First-principles data

Crystal, System, Method, Remark, Smallest-magnitude principal component of A(²⁷Al) [MHz], Intermediate-magnitude principal value of the ²⁷Al hyperfine tensor [MHz], Aluminum-27 A-tensor principal value with the largest magnitude [MHz]
aluminum nitride (AlN), "complex of a Zr-on-Al substitution and the N self-interstitial (Zr_Al–N_i), charge +1, spin 1/2, about C1 symmetry, nucleus: Al with 4 N at 1.85 to 1.87 Å, 2.7 Å from the atom with the most spin", HSE, the isotropic part lacks core polarization, 53.4, 53.6, 76.0